First-principles data

According to HSE03, Zr3IrN (Cmcm) has a DOS within ~0.4 eV of E_F of 0.424 states/eV per atom.
At the r2SCAN level, Y₈BTe₄Se₃ (R3̄m, rhombohedral) shows a DOS within ~0.4 eV of E_F of 0.344 states/eV per atom.